First-principles data

Fe5Ni (C2/m)
functional: PBEsol
remark: not the ground state; without LO-TO splitting
maximum zone-center phonon frequency (no LO-TO splitting): 307 cm-1

GaAuHf4N2 (P-6m2)
functional: MACE-MPA-0 (machine-learned potential)
remark: without LO-TO splitting
maximum zone-center phonon frequency (no LO-TO splitting): 331 cm-1

Hg5BeTe6 (Cm)
functional: SevenNet-l3i5+D3(BJ) (machine-learned potential)
remark: without LO-TO splitting
maximum zone-center phonon frequency (no LO-TO splitting): 334 cm-1

Cd4MgSe2Te3 (R3m)
functional: PET-MAD-S 1.6 (machine-learned potential)
remark: without LO-TO splitting
maximum zone-center phonon frequency (no LO-TO splitting): 280 cm-1

Ru5Ti4Ge (P4/mmm)
functional: PBEsol
remark: without LO-TO splitting
maximum zone-center phonon frequency (no LO-TO splitting): 368 cm-1

Al4PtCa (Cmcm)
functional: PBEsol
remark: without LO-TO splitting
maximum zone-center phonon frequency (no LO-TO splitting): 391 cm-1

Ga2AuPd2 (P4/mbm)
functional: PBEsol
remark: without LO-TO splitting
maximum zone-center phonon frequency (no LO-TO splitting): 245 cm-1

Hf2RuGe2 (P4/mbm)
functional: SevenNet-0 (machine-learned potential)
remark: without LO-TO splitting
maximum zone-center phonon frequency (no LO-TO splitting): 252 cm-1

Ga4HgAs4S (R3m)
functional: PBEsol
remark: without LO-TO splitting
maximum zone-center phonon frequency (no LO-TO splitting): 347 cm-1

V4AlC2P (P-6m2)
functional: PBEsol
remark: without LO-TO splitting
maximum zone-center phonon frequency (no LO-TO splitting): 689 cm-1

Au3Nb2 (I4/mmm)
functional: r2SCAN
remark: without LO-TO splitting
maximum zone-center phonon frequency (no LO-TO splitting): 200 cm-1

TiTl2LiCl6 (R-3)
functional: MACE-MPA-0 (machine-learned potential)
remark: without LO-TO splitting
maximum zone-center phonon frequency (no LO-TO splitting): 286 cm-1

NiIrY2 (Amm2)
functional: MACE-MPA-0 (machine-learned potential)
remark: without LO-TO splitting
maximum zone-center phonon frequency (no LO-TO splitting): 171 cm-1

AgBaAsTe3 (P21/m)
functional: PET-OMAD-S (machine-learned potential)
remark: without LO-TO splitting
maximum zone-center phonon frequency (no LO-TO splitting): 168 cm-1

Zr5C4 (R-3m)
functional: PBEsol
remark: without LO-TO splitting
maximum zone-center phonon frequency (no LO-TO splitting): 630 cm-1

ZrHfAsP (R3m)
functional: PET-OMat-S (machine-learned potential)
remark: without LO-TO splitting
maximum zone-center phonon frequency (no LO-TO splitting): 372 cm-1